* dimerized Si0.5Ge0.5(100) (2×1) with one Cl adsorbed on every dimer atom, one impact of a neutral 35 eV Ar atom, impact along the surface normal, aimed at 0.1 Å from the centre of the broadest gap between the top-lying atoms, b = 1.85 Å relative to Ge 1.2 Å below the top and b = 0.23 Å relative to Ge 2.5 Å below the top, slab at 0 K, at the peak of the force on the projectile: r2SCAN molecular dynamics (remark: one trajectory, not a mean) instantaneous force on the projectile 63.3 eV/Å, distance between the projectile and the nearest Ge atom 1.46 Å, E_kin,proj 5.03 eV